Computed values

## B4 zinc(II) oxide, Cu incorporated on the Zn sublattice paired with Na incorporated on the Zn sublattice (Cu_Zn–Na_Zn), charge 0, spin 1, about Cs symmetry, nucleus: Na with 4 O at 2.17 to 2.25 Å, part of the defect, 3.17 Å from the atom with the most spin
r2SCAN on HSE06 geometries results
remark: the isotropic part lacks core polarization
isotropic ²³Na hyperfine coupling a: -0.88 MHz
axial ²³Na hyperfine coupling b (A∥ = a + 2b): 0.65 MHz

## alpha-quartz SiO2 (P3221), Zr on Si's site next to interstitial Na, charge 0, spin 1/2, about C1 symmetry, nucleus: Na with 6 O at 2.14 to 2.47 Å, part of the defect, 3.16 Å from the atom with the most spin
DD-PBE0 on HSE06 geometries results
remark: this charge is never the stable one; the isotropic part lacks core polarization
isotropic ²³Na hyperfine coupling a: 7.45 MHz
axial ²³Na hyperfine coupling b (A∥ = a + 2b): 0.56 MHz

## rock-salt magnesia, Na incorporated on the Mg sublattice paired with Na incorporated on the Mg sublattice (Na_Mg–Na_Mg), charge -1, spin 1/2, about C2v symmetry, nucleus: Na with 6 O at 2.21 to 2.30 Å, part of the defect, 2.3 Å from the atom with the most spin, mean of 2 alike
PBEsol on HSE06 geometries results
remark: HSE06, which gave the structure, may spread the hole too far; the isotropic part lacks core polarization
isotropic ²³Na hyperfine coupling a: -5.91 MHz
axial ²³Na hyperfine coupling b (A∥ = a + 2b): 1.83 MHz